{"formula": "rhombohedral MgTi4Co5", "sg": "#166", "xc": "DFT (r2SCAN)", "ρ_calc [g cm⁻³]": 6.39, "signed distance to the hull of all other phases (positive above) [meV per atom]": 7, "cohesive energy of the solid [eV/atom]": 4.73, "DOS at the Fermi level [per eV per atom]": 0.38}